Simulation summary

compound & symmetry & case & method & remark & highest Γ-point phonon frequency [cm^-1] \\
\hline
LiSr2AgO4 & P4/mmm & - & r2SCAN & without LO-TO splitting & 584 \\
Ti2Ge & I4/mcm & at the lattice parameters of Hf2Ge & PET-MAD-S 1.6 (machine-learned potential) & without LO-TO splitting & 255 \\
ordered Mg0.5Cd0.5Cu2O3 & Pmm2 & - & PBEsol & without LO-TO splitting & 566 \\
Pb5SnTe6 & C2/m & biaxially strained by +0.75% in the (100) plane & HSE06 & without LO-TO splitting & 106 \\
Cd4HgS4Te & Imm2 & +1% biaxial strain in the (001) plane & r2SCAN & without LO-TO splitting & 267 \\
ordered In0.5GaAl0.5O3 & R-3 & pressure: 2.5 GPa & r2SCAN & without LO-TO splitting & 713 \\
CuBiOTe & P4/nmm & - & PBEsol & without LO-TO splitting & 379 \\
Mg2Nb2Ti & I4/mmm & at the lattice parameters of Mg2Hf2Ti & HSE06 & without LO-TO splitting & 263 \\
SrLaAg2Si2 & P-3m1 & - & SevenNet-0 (machine-learned potential) & without LO-TO splitting & 243 \\
Nb3CrMo4 & P4/mmm & - & PBEsol & without LO-TO splitting & 303 \\
chalcopyrite ZnSiN2 & - & biaxially strained by +1% in the (110) plane & PET-OMat-S (machine-learned potential) & without LO-TO splitting & 847 \\
ordered In0.5Ga0.5S & R3m & - & r2SCAN+D3(BJ) & without LO-TO splitting & 340 \\